Simulation summary

Within DD-r²SCANH, TiSc₂O₅ [No. 36] is found to have a DD-r²SCANH Eg(min. direct) − Eg(fundamental) of 0.04 eV.
Within DD-r²SCANH with spin-orbit coupling, Te₂O₅ [No. 4] is found to have a DD-r²SCANH Eg(min. direct) − Eg(fundamental) of 0.22 eV.
Within DD-r²SCANH, K₃NO₄ [No. 62] is found to have a DD-r²SCANH Eg(min. direct) − Eg(fundamental) of 0.00 eV.
BiK₃O₃ [No. 198] was studied in DD-r²SCANH with spin-orbit coupling, where its DD-r²SCANH Eg(min. direct) − Eg(fundamental) equals 0.02 eV.
Within DD-r²SCANH, CaSi₆N₈ [No. 44] is found to have a DD-r²SCANH Eg(min. direct) − Eg(fundamental) of 0.40 eV.
GaCa₃As₃ [No. 62] was studied in DD-r²SCANH with spin-orbit coupling, where its DD-r²SCANH Eg(min. direct) − Eg(fundamental) equals 0.00 eV.
double perovskite ScBa₂SbO₆ was studied in DD-r²SCANH with spin-orbit coupling, where its DD-r²SCANH Eg(min. direct) − Eg(fundamental) equals 0.06 eV.
Within DD-r²SCANH with spin-orbit coupling, Na₂KAsO₄ [No. 121] is found to have a DD-r²SCANH Eg(min. direct) − Eg(fundamental) of 0.27 eV.
CuRbO₂ [No. 63] was studied in DD-r²SCANH with spin-orbit coupling, where its DD-r²SCANH Eg(min. direct) − Eg(fundamental) equals 0.37 eV.
Sn₃BaO₄ [No. 190] was studied in DD-r²SCANH with spin-orbit coupling, where its DD-r²SCANH Eg(min. direct) − Eg(fundamental) equals 0.00 eV.
MgHgTe2 [I-42d] was studied in DD-r²SCANH with spin-orbit coupling, where its DD-r²SCANH Eg(min. direct) − Eg(fundamental) equals 0.00 eV.
MgS [No. 216] was studied in DD-r²SCANH, where its DD-r²SCANH Eg(min. direct) − Eg(fundamental) equals 0.00 eV.
Within DD-r²SCANH with spin-orbit coupling, Pb2Ti3O8 [Cm] is found to have a DD-r²SCANH Eg(min. direct) − Eg(fundamental) of 0.27 eV.
Within DD-r²SCANH with spin-orbit coupling, AlRb₆Sb₃ [No. 11] is found to have a DD-r²SCANH Eg(min. direct) − Eg(fundamental) of 0.13 eV.
Within DD-r²SCANH with spin-orbit coupling, BiLuBa₂O₆ [No. 148] is found to have a DD-r²SCANH Eg(min. direct) − Eg(fundamental) of 0.22 eV.
Ag2GeO3 [P212121] was studied in DD-r²SCANH with spin-orbit coupling, where its DD-r²SCANH Eg(min. direct) − Eg(fundamental) equals 0.02 eV.